Simulation summary

Compound; System; Theory; Remark; Result
Mo-for-Co substitution at the coincidence-site-lattice interface of CoSi2(111) (Si-terminated) and Ru(0001); one solute atom per 0.86 nm², with Ru strained 2% and 2% to fit a 7:13 surface-cell match at 5.2° rotation; DFT (PBEsol); "not checked against measurements; an idealized interface, with no sites tried inside the Ru"; segregation energy from its most stable form, off the lattice sites beside an empty Co site, in bulk CoSi2 (negative if bound) (most stable site) -1.61 eV
tungsten substituting for cobalt at the coincidence interface between Si-terminated CoSi2(111) and Ta-terminated WC-type TaN(0001); substitutional solute on the Co sublattice at 1.5 Å from the interfacial plane, 0.86 nm² per solute, 7:12 supercell matching, rotation 10.9°, in-plane strain in TaN of -2.2% and -2.2%; r2SCAN meta-GGA; "not checked against measurements; an idealized interface, with no sites tried inside the TaN"; segregation energy from its most stable form, off the lattice sites beside an empty Co site, in bulk CoSi2 (negative if bound) -1.73 eV